According to ωB97X-D3(BJ), gaseous AlCl3(NMe3)⁺ (doublet, in loosely held pieces, cation of: trichloro(trimethylamine)aluminium) has an Al Hirshfeld charge of 0.56 e, a least positive Hirshfeld partial charge among the chlorine atoms of -0.18 e, a most positive stockholder (Hirshfeld) charge of any Cl atom of -0.13 e, an unpaired spin population on aluminum from Hirshfeld analysis of 0.00 and a spin population (Hirshfeld) of each chlorine atom of 0.00.

According to RPBE, Si substituting for Mo at the coincidence interface of tetragonal MoSi2(110) with Ti-terminated TiN(111) (one antisite atom per 0.71 nm², matched at 4:9 surface cells, rotated by 0.1°, TiN strained by 0.9% and 0.6%) (remark: the same calculation in r2SCAN missed its lab check; an idealized interface, with no sites tried inside the TiN; the conductor would break within itself first) has a ΔW_sep per antisite (Rice–Wang), antisite on the MoSi2 fracture surface, negative if embrittling of -0.44 eV.

At the harmonic transition-state theory on RPBE//rev-vdW-DF2 level, Mo(C2H5)Cl4* + H* → MoCl4* + C2H6* on Mo(110) (remark: only an estimate, as no saddle converged; a reactant or product has no intact minimum; further bonds break past the saddle) shows a 300 °C reverse rate constant per site at unit coverages, log10(k/s⁻¹) of -7.8.

At the RPBE level, Mn replacing Sc in L12 scandium trialuminide (remark: not checked against measurements) shows an elastic dipole P, with Pij = P δij (positive for expansion of the host) of -3.9 eV.

At the PBE0-D3(BJ)/SMD//B3LYP-D4 level, the aqueous-phase hydrolysis of the Si-Ge linkage by water in the SiH2(OH)-GeH3 cluster representing SiGe (in neat water with 3 additional explicit waters, associative route) (remark: this method missed its lab check) shows a ΔGRC relative to isolated reactants (T = 25 °C) of 10.6 kJ/mol, a ΔG for forming the first intermediate, an adduct, from the separate reactants at 25 °C of 87.5 kJ/mol, a ΔG of the second intermediate vs. separated reactants (bond broken, new group bound to the center, 25 °C) of 53.0 kJ/mol, a ΔG(TS3, 2 H transfers) vs. separated reactants at 25 °C of 57.2 kJ/mol and a G(product complex) − G(separated reactants) at 25 °C of -62.1 kJ/mol.

At the RPA@PBEsol//r2SCAN+rVV10 level, SiMe3Cl adsorbed on bare Ge(100), with buckled dimers (p(2×2)) (coverage 0.78 per nm², intact) (remark: not checked against measurements) shows a binding energy to the surface (negative if bound) of -0.45 eV.

At the r2SCAN+rVV10 level, the etch step (*Ge)2(*GeH)Si(OH) + H2O(g) + H2O(g) → (*Ge)(*GeH)Si(OH)2 + *GeH + H2O(g) (H2O breaking the Si-Ge back bond, with a second H2O as the proton's relay) on (100) surface of Si0.5Ge0.5 in the 2×1 reconstruction with one H at each end of every dimer (Si center, neighbors before reaction O (1.66 Å), Ge (2.39 Å), Ge (2.39 Å) and Ge (2.46 Å), scission of the 2.39 Å bond, 1.22 nm² cell) (remark: its k-points omit Γ, so the gap may be too wide; one random arrangement of the alloy) shows an energy of the highest occupied state of the initial slab, referenced to vacuum of -4.91 eV, an E_LUMO (slab, before reaction, vs. vacuum) of -3.27 eV and a highest occupied orbital energy ε_HOMO of the slab relative to E_vac (post-step, any volatile product removed) of -4.94 eV.

At the r2SCAN meta-GGA level, an H-occupied O vacancy in amorphous In-Ga oxide with In:Ga = 1:1 (H bound to Ga/In at 1.61/2.26 Å, q = +1, no O closer to H than the one at 2.65 Å) (remark: a learned potential made the glass; this method's wavenumbers just missed their lab check) shows a highest hydrogen mode frequency, harmonic of 1712 cm^-1 and a Bader charge of H of -0.47 e.

At the HISS level, Zn on Si's site in diamond cubic Si in Fd-3m (net spin 1 μB at charge -1 and 0 μB at charge -2) (remark: this level is far from its measurements; such barriers missed their lab check, and real ones can be far lower) shows an electron capture barrier Eb (classical, CCD, initial charge state q = -1) of 0.14 eV, an Eb (Marcus), electron capture, q = -1 of 0.20 eV and a Marcus hole-capture barrier, q = -2 of 0.50 eV.

At the RPBE-D3//r2SCAN+rVV10 level, adsorbed XeF2 on clean anatase-TiO2(101) (coverage 0.86 per nm², reacted: split into Xe (unbound) and 2 × F (on Ti), 2 Xe-F bonds opened) (remark: not checked against measurements; other products may be lower) shows a reaction energy for chemisorption from the gas, with reaction at the surface (negative = exothermic) of -1.62 eV.

According to r2SCAN-D4//ωB97X-D3(BJ), gaseous SnH2Br2 (name: dibromodihydridotin) (remark: not checked against measurements; an electronic state is unsure) has a vertical ionization potential of 10.02 eV.

At the HSE06 (partly with r2SCAN force constants) + T-matrix and Boltzmann transport level, Pb replacing Al in wurtzite aluminium nitride (q = +1, defect density 1×10²⁰ cm⁻³, without phonon-carrier scattering, orientational average) (remark: the same calculation in r2SCAN missed its lab check on dopants that give free carriers; the defect's scattering is probably a little low; from a small supercell, whose images affect the defect strongly) shows a lattice thermal conductivity at 300 K with a boundary scattering length of 20 nm of 29.3 W m-1 K-1, a lattice thermal conductivity at 300 K with a boundary scattering length of 100 nm of 60.0 W m-1 K-1 and a lattice thermal conductivity at 300 K with a boundary scattering length of 1000 nm of 87.2 W m-1 K-1.